Computed values

| Crystal | Space group | System | Functional | Remark | Result |
|---|---|---|---|---|---|
| gaseous FeI2(CO)4⁺ | - | doublet, rearranged, cation of: tetracarbonyldiiodoiron | ωB97X-D3(BJ) | - | zero point energy (ZPE) 0.997 eV |
| non-crystalline In–Ga–Zn oxide with [In]:[Ga]:[Zn] = 3:1:1 | - | O atom (bonded to 1 In, 2 Ga and 1 Zn at 1.92 to 2.28 Å), pristine structure from quench run 2 | r²SCAN | such values missed their lab check; a learned potential made the glass | C_Q(¹⁷O) -2.25 MHz; asymmetry parameter of the nuclear quadrupole interaction 0.54 |
| surface-bound SiBrCl3 on (210)-oriented HfSi (silicon termination, axial lengths b < c < a) | - | - | rev-vdW-DF2 | this method missed its lab check | ΔE_ads (negative for stable adsorption) -0.75 eV; formation energy relative to HCl(g), SiH4(g), HBr(g) and H2(g) -3.86 eV |
| reactant complex of the gas-phase protolysis Ru(EtCp)(dmpd) + HCl → Ru(dmpd)Cl + EtCpH | - | singlet; EtCpH: 1-ethylcyclopentadiene, dmpd: 2,4-dimethylpentadienyl | ωB97M-V//ωB97X-D3(BJ) | not checked against measurements | enthalpy at 298 K with respect to the infinitely separated reactants -32.0 kJ mol⁻¹ |
| wurtzite AlN with La on 4.17% of the cation sites | - | stress-free, one quasi-random Al46La2N48 cell, single domain | r2SCAN+rVV10 | - | frozen-ion piezoelectric stress coefficient e33 -0.49 C m⁻²; piezoelectric tensor component e33, internal-displacement contribution 2.04 C m⁻²; C33 at fixed internal atomic coordinates 452 GPa |
| TiC | Fm-3m | (110) cleavage, cleavage across an interplanar gap of 1.53 Å, exposing Ti and C atoms on each side | RPBE on rescaled r2SCAN geometries | not checked against measurements | Griffith work of fracture after relaxation in a 1×1 in-plane cell (both fracture surfaces together) 6.70 J m-2; unrelaxed cleavage energy (total for both faces) 7.32 J m-2; maximum traction under rigid separation (estimated at the r2SCAN peak-traction opening) 48.1 GPa |
| amorphous oxide of In and Ga in the atomic ratio 3:1 | - | Ga atom (bonded to 5 O; 3.58 Å from the defect) at interstitial H (charge +1; as a hydroxyl; nearest metals In at 2.4 Å, Ga at 2.6 Å, In at 2.7 Å, In at 2.9 Å and Ga at 3.2 Å) | r²SCAN | such values missed their lab check; a learned potential made the glass | quadrupole interaction constant C_Q of the ⁷¹Ga nucleus 11.7 MHz; asymmetry parameter of the nuclear quadrupole interaction 0.45 |
| α-cristobalite SiO2(101) with 4.9 single Si-OH groups per nm² | - | reaction O-GaMe2* + O3 → O-GaMe(CH2-OOOH)* (oxidant's insertion; following O-H* + GaMe3 → O-GaMe2* + CH4; the grafted Ga is bonded to one O and one OH of the surface), in-plane supercell area 1.63 nm² | RPBE//r2SCAN+rVV10 | not checked against measurements; an electron probably moves on adsorption; one determinant describes ozone poorly; the surface has already gained unpaired spins | activation energy from the adsorbed state 1.07 eV |
| P–Mn pair (neutral atoms, isolated) | - | classical trajectories on the repulsive branch of the lowest potential curve found, at the stated c.m. energy | scalar-relativistic LDA | not checked against measurements | transport cross-section σtr at E = 100 eV 2.91 Å²; transport cross-section σtr at E = 300 eV 1.78 Å²; transport cross-section σtr at E = 1000 eV 0.864 Å²; transport cross-section σtr at E = 3000 eV 0.394 Å² |
| acac adsorbed on Co/Si-terminated CoSi(100) precovered with 15.4 Si per nm² | - | 1.56 nm² cell, acac: acetylacetonate | rev-vdW-DF2 | this method missed its lab check on clean surfaces; the surface itself rearranges; an adsorbed state may be short-lived; the layer is metastable; the clean surface's cell may differ in width | adsorption energy penalty vs. the clean surface (positive = weaker binding) 0.24 eV |
| elementary step CNH2* → CNH* + H* at the Al/Rh-terminated (110) surface of RhAl | - | - | rev-vdW-DF2 | a much lower path may exist | N–H distance in the transition state, breaking bond 1.25 angstrom; transition-state imaginary-mode wavenumber with immobile slab atoms, sign dropped 1044 1/cm; transition-state net Bader charge of the adsorbate -0.22 e; ZPE difference between transition state and initial state -0.20 eV |
| Al on Hf's site in a stack of amorphous HfO2 between W(110) electrodes with 6.2 more O per nm² | - | 3.1 Å from the electrode's outer plane at interface 1, in the amorphous HfO2, at a site bonded to 7 O, 8.8×10¹³ per cm² | r²SCAN | one site in one model | Bader electron transfer from the defect to the electrode -0.36; d(Al–O), shortest bond of the Al atom 1.85 angstrom; aluminum Bader charge 2.59 e |
| baddeleyite-type HfO2 | - | substitutional Tc impurity at the Hf site, most favourable atomic arrangement for each defect charge | DD-r2SCAN | the supercell may bias an open shell's anisotropy; not checked against measurements | slope of the defect formation energy versus biaxial strain in the (001) plane (tensile positive) for charge state 0 83 meV/%; ∂E_form/∂ε for [100] uniaxial loading with free lateral relaxation, tensile strain positive, charge 0 -3 meV/% |
| IrSi | Pnma | (201) facet, outer planes as cut: Si/Si/Ir/IrSi at depths of 0.0/0.4/0.7/0.9 Å, axes: 5.6 × 3.3 × 6.3 Å | rev-vdW-DF2 | not checked against measurements | surface energy (at mid-range chemical potentials) 2.55 J m-2; surface energy (Si-poor limit) 2.69 J m-2; surface energy (Si-rich limit) 2.42 J m-2 |
| MoSe2 multilayer with 3 layers ordered AbA, CaC, AbA from bottom to top | - | notation starts at the bottom, capitals mark anions, charge added by symmetric dual gating, carriers thermalized at 300 K, structure kept fixed | rev-vdW-DF2 with spin-orbit coupling | not checked against measurements | carrier density in layer 1 from the bottom normalized to the total of 3×10¹³ holes/cm² 0.27; carrier density in layer 2 from the bottom normalized to the total of 3×10¹³ holes/cm² 0.47; carrier density in layer 3 from the bottom normalized to the total of 3×10¹³ holes/cm² 0.27; carrier density in layer 1 from the bottom normalized to the total of 1×10¹³ holes/cm² 0.23; carrier density in layer 2 from the bottom normalized to the total of 1×10¹³ holes/cm² 0.54; carrier density in layer 3 from the bottom normalized to the total of 1×10¹³ holes/cm² 0.23 |
| reaction Al(Me-amd)(C2H5)2* → Al(C2H5)2* + Me-amd* on Al-terminated θ-CuAl2(001) | - | Me-amd: N,N'-dimethylacetamidinate | harmonic transition-state theory on RPBE//rev-vdW-DF2 | a lower path, on which other bonds change too, may exist; DFT didn't follow the whole path | log10(k1/s⁻¹), forward step, T = 200 °C 0.6; log10(k1/s⁻¹), forward step, T = 300 °C 2.9; log10(k1/s⁻¹), forward step, T = 400 °C 4.5; common logarithm of the rate constant of the back reaction in s⁻¹ per site, at 300 °C and unit coverages -0.9; log10 of the reactive sticking coefficient at 300 °C -20.2 |
| decomposition SiCl3I* → SiCl3* + I* over MnP-structured RhSi (011), Si termination, axes b < a < c | - | - | rev-vdW-DF2 | not checked against measurements | ΔE_rxn (species adsorbed separately) -1.38 eV |
| aqueous reaction of water with the GaP model cluster GaCl2(H2O)-PH2 that breaks the Ga–P bond | - | neat H₂O, hydrolytic route, 3 added explicit H₂O | PBE0-D3(BJ)/SMD//B3LYP-D4 | this method missed its lab check; in ωB97M-V/SMD it lies below a neighboring minimum, so is no barrier from that side; includes the metal's uptake of water; the metal may hold too few waters | free energy of the second transition state (Ga–P bond breaking) relative to the isolated reactants at 25 °C 16.9 kJ mol⁻¹ |
| the reaction SiH3OC(CH3)(CHC(CH3)(O))* → SiH2OC(CH3)(CHC(CH3)(O))* + H* on Si-terminated CoSi2(111) | - | - | optB88-vdW//rev-vdW-DF2 | not checked against measurements; a lower, chelated state may have been missed | ΔE_rxn (species adsorbed separately) -0.83 eV |
| gas-phase reaction MoHF4 → MoF3 + HF | - | - | PBE0-D3(BJ) | - | absolute value of the TS imaginary frequency 1066 1/cm; d(Mo-H) of the breaking bond in the transition state 1.786 angstrom; d(Mo-F) of the breaking bond in the transition state 2.102 angstrom; interatomic distance between fluorine and hydrogen in the transition state, for the bond that forms 1.183 angstrom |
| wurtzite BeO | P63mc | Mo on Be's site | DD-RSH-CAM | - | PL band width W(300 K) for electron capture by the +2 state 0.97 eV |
| ZrO2 with the monoclinic P21/c structure and dual cation substitution by In (6.25%) and Nb (6.25%) | - | fully relaxed, single Zr28In2Nb2O64 SQS | LDA | not checked against measurements | tr(ε∞)/3 5.39 |
| the gas-phase dissociative ionization e⁻ + CCl2I2 → CClI2⁺ + Cl + 2 e⁻ | - | - | CCSD(T)//ωB97X-D3(BJ) | - | reaction threshold energy from thermochemistry at 0 K 10.42 eV |
| ligand substitution in water ([VO2(H2O)4]⁺ + C4H6O6 ⇄ [VO2(C4H6O6)(H2O)3]⁺ + H2O) | - | ligand, in any protonation state: L-tartrate | ωB97M-V/C-PCM//B3LYP-D4 with no outer waters | not checked against measurements, and ωB97M-V/SMD's mean absolute error on binding constants is 8.1 log units | logarithm of the equilibrium constant (log_10 K) at 25 °C -5.2 |